Q: What does r²SCAN-D4//ωB97X-D3(BJ) give for gaseous Mo(EtCp)(CO)(NO) (name: carbonyl(ethylcyclopentadienyl)(nitrosyl)molybdenum) (remark: not checked against measurements)?
A: The vertical electron affinity EA_v is 1.20 eV, the AEA is 1.50 eV and the vertical detachment energy of the anion is 2.01 eV.

Task: estimate the r²SCAN result for P bound to the Al vacancy in TiAl (space group P4/mmm) (P coordinated by 8 Ti and 4 Al) (remark: run without spin, though r2SCAN would give the crystal moments; rough, from a coarse k-mesh).
Answer: V_rel -5.6 Å³

Q: What does r²SCAN + harmonic transition-state theory on rescaled RPBE geometries and vibrations give for B interstitial migration in Co (space group Fm-3m) (ferromagnetic state, at 1 bar B2H6 and 1 bar H2, dilute-solution approximation, ignoring compound formation) (remark: the same calculation in RPBE missed its lab check on diffusivities; this functional tends to overestimate metals' moments; beyond the dilute limit, so only a formal value)?
A: The log₁₀[Φ/(atoms m⁻¹ s⁻¹)] at 800 °C is 16.5.

Q: What does rev-vdW-DF2 give for the reaction Ru(PhEt)(chd)(g) + 14 O2(g) → Ru(s) + 14 CO2(g) + 9 H2(g) (PhEt: ethylbenzene, chd: 1,3-cyclohexadiene) (remark: this method missed its lab check, putting depositions too far uphill)?
A: The reaction energy (electronic) is -54.99 eV, the Gibbs free energy of reaction at 200 °C and 1 bar partial pressure of each gas is -60.63 eV, the Gibbs free energy of reaction at 300 °C and 1 bar partial pressure of each gas is -61.54 eV and the Gibbs free energy of reaction at 400 °C and 1 bar partial pressure of each gas is -62.49 eV.